DFT results

At the DFT (r2SCAN) level, LaZrCu10 (Pmmm, No. 47) shows a number of electrons in occupied 3d states per Cu atom of 9.7 and a centroid of the occupied Cu 3d PDOS (E_F = 0) of -3.23 eV.
According to DFT (r2SCAN), Ir-193 Moessbauer spectrometry of Mo2IrB2 (Immm, No. 71) has a δ_IS (Ir, rel. to Ir metal) of 0.74 mm/s.
According to r²SCAN+rVV10, KSb4F13 (I4/m, No. 87) has an effective mass of electrons of 1.70 m_0.
According to r²SCAN shifted to the HSE06 gap, CdAuO2 (P-1, No. 2) has a static index of refraction (electronic only) of 2.43, a high-frequency relative permittivity of 5.92, a real part of the complex refractive index at 589 nm of 2.59, an optical anisotropy Δn in the long-wavelength limit of 0.316, a 589 nm birefringence of 0.418 and a photon energy hν at the 1 per micron onset of direct absorption of 2.78 eV.